Calculated properties

Calculations on CoNiIn2 in P4/mmm (biaxial ε_∥ = +1%, (100) plane) with WC yield a net magnetization of 0.12 μB per atom.
With DFT-r2SCAN, we obtain for Fe2NiZn in P4/mmm a net magnetization of 1.51 μB per atom.
With DFT-PBE, we obtain for RbCuMnN2 in P-4m2 (on the lattice of RbCuTaN2) a net magnetization of 0.60 μB per atom.
Calculations on CaCo3Ti4O12 in Im-3 with DFT-r2SCAN yield a net magnetization of 0.45 μB per atom.